Simulation summary

Q: What does PBE give for the (112̄0) face of zirconium titanium nitride ZrTiN₂ (space group R3̄m) (slab thickness = 4.7 Å)?
A: The surface formation energy is 2.63 J/m2.

Q: What does PBE give for a (112̄0)-oriented Al₄C₂Si surface (space group R3̄m) (slab thickness = 7.1 Å)?
A: The surface formation energy is 1.11 J/m2.

Q: What does MACE-MPA-0 (machine-learned potential) give for a (100)-oriented tin antimonide surface (space group I4̄m2) (slab thickness = 5.9 Å)?
A: The surface formation energy is 0.24 J/m2.

Task: estimate the PBE result for a (001)-oriented dicobalt carbide surface (space group Pnnm) (slab thickness = 4.2 Å) (remark: doubtful: it includes the strain energy of another functional's geometry).
Answer: surface formation energy 2.82 J/m2

Task: estimate the PBEsol result for a (001)-oriented tetragonal scheelite bismuth vanadium tetraoxide surface (slab thickness = 11.6 Å).
Answer: surface formation energy 0.40 J/m2

Q: What does LDA give for the (010) face of indium gallium arsenide InGa₂As₃ (space group Imm2) (slab thickness = 18.3 Å)?
A: The surface formation energy is 0.77 J/m2.

Experiment gives In (phase not stated) a mean surface energy of 0.674 J/m² (high temperature, printed temperature unit doubtful).
Q: What does PBE give for a (110)-oriented fcc indium metal surface (slab thickness = 10.1 Å)?
A: The surface formation energy is 0.35 J/m2.

Task: estimate the SevenNet-l3i5 (machine-learned potential) result for a (010)-oriented titanium monosilicide surface (space group Cmmm) (slab thickness = 16.4 Å).
Answer: surface formation energy 1.22 J/m2